Formula  System  Theory  Remark  Result
In-Ga-Zn oxide (amorphous, 3:1:1 metal atomic ratio)  O atom (bonded to 4 In; 3.13 Å from the defect) at an O vacancy with one H 2.7 Å away (charge -1; as H on metal; the missing O was bonded to 2 In and 1 Ga; the metals nearest to the vacant site are In at 1.5 Å, Ga at 1.7 Å, In at 2.9 Å, Zn at 3.2 Å and In at 3.3 Å)  DFT-r2SCAN  such values missed their lab check; a learned potential made the glass; metals trap two of the electrons, and in HSE06 such forms are almost never as stable as charge +1; includes a lasting rearrangement of the glass  ¹⁷O NMR quadrupolar coupling parameter C_Q 3.04 MHz; quadrupolar asymmetry parameter ηQ 0.35
In-Ga-Zn oxide (amorphous, 1:3:6 metal atomic ratio)  O atom (bonded to 3 Ga at 1.88 to 1.92 Å), quenched structure 8, no defects  HSE06 on r2SCAN geometries  such values missed their lab check; a learned potential made the glass  ¹⁷O NMR quadrupolar coupling parameter C_Q 4.66 MHz
amorphous In-Ga oxide (In:Ga = 2:1)  O atom (bonded to 2 In and 2 Ga at 1.92 to 2.52 Å), defect-free, quenched sample 6  HSE06 on r2SCAN geometries  such values missed their lab check; a learned potential made the glass  ¹⁷O NMR quadrupolar coupling parameter C_Q 3.09 MHz
amorphous ternary oxide containing indium and zinc in a mole ratio of 1 to 2  O atom (bonded to 1 In and 3 Zn; 3.30 Å from the defect) at an O vacancy holding two H (charge 0; as two H on metals; the missing O was bonded to 1 In and 3 Zn; nearest metals Zn at 1.9 Å, Zn at 2.0 Å, In at 2.1 Å, Zn at 2.7 Å and Zn at 2.9 Å)  DFT-r2SCAN  such values missed their lab check; a learned potential made the glass  ¹⁷O NMR quadrupolar coupling parameter C_Q 0.97 MHz; quadrupolar asymmetry parameter ηQ 0.86
In-Ga-Zn oxide (amorphous, 3:2:1 metal atomic ratio)  O atom (bonded to 1 In, 1 Ga and 1 Zn; 2.54 Å from the defect) at an O vacancy holding two H (charge 0; as two H on metals; the missing O was bonded to 2 In, 1 Ga and 1 Zn; nearest metals Zn at 1.7 Å, Ga at 2.0 Å, In at 2.8 Å, In at 2.8 Å and In at 3.2 Å)  LAK on r2SCAN geometries  such values missed their lab check; a learned potential made the glass; includes a lasting rearrangement of the glass  ¹⁷O NMR quadrupolar coupling parameter C_Q 3.27 MHz
amorphous ternary oxide containing gallium and zinc in a mole ratio of 1 to 5  O atom (bonded to 1 Ga and 3 Zn; 2.76 Å from the defect) at an O vacancy with one H 2.8 Å away (charge -1; as H on metal; the missing O was bonded to 1 Ga and 2 Zn; the metals nearest to the vacant site are Zn at 1.5 Å, Ga at 1.6 Å, Zn at 1.9 Å, Zn at 3.2 Å and Zn at 3.5 Å)  DFT-r2SCAN  such values missed their lab check; a learned potential made the glass; metals trap two of the electrons, and in HSE06 such forms are almost never as stable as charge +1  ¹⁷O NMR quadrupolar coupling parameter C_Q -4.69 MHz; quadrupolar asymmetry parameter ηQ 0.56
amorphous In-Zn oxide (In:Zn = 2:1)  O atom (bonded to 2 In and 2 Zn at 2.03 to 2.24 Å), defect-free, quenched sample 8  DFT-r2SCAN  such values missed their lab check; a learned potential made the glass; the sign means little, as η is near 1  ¹⁷O NMR quadrupolar coupling parameter C_Q 4.20 MHz; quadrupolar asymmetry parameter ηQ 0.94
In-Ga-Zn oxide (amorphous, 1:3:2 metal atomic ratio)  O atom (bonded to 2 Ga and 1 Zn at 1.81 to 2.01 Å), quenched structure 6, no defects  HSE06 on r2SCAN geometries  such values missed their lab check; a learned potential made the glass  ¹⁷O NMR quadrupolar coupling parameter C_Q 6.35 MHz